| compound | system | theory | remark | ²H quadrupole coupling C_Q (eQV_zz/h) [MHz] | quadrupole asymmetry parameter η |
|---|---|---|---|---|---|
| non-crystalline InGaZnO4 formed by cooling at 270 kelvin per picosecond | H atom (of a hydroxyl; nearest O at 0.977 and 1.92 Å; its O has Zn at 2.09 Å (which has 4 O), In at 2.28 Å (6 O), In at 2.52 Å (6 O)) at interstitial H (charge +1; as a hydroxyl; nearest metals Zn at 2.4 Å, Zn at 2.6 Å, In at 2.7 Å, Ga at 3.0 Å and In at 3.0 Å) | DFT (r2SCAN) | such values missed their lab check, which had only other elements; a learned potential made the glass; includes a lasting rearrangement of the glass | 0.260 | 0.07 |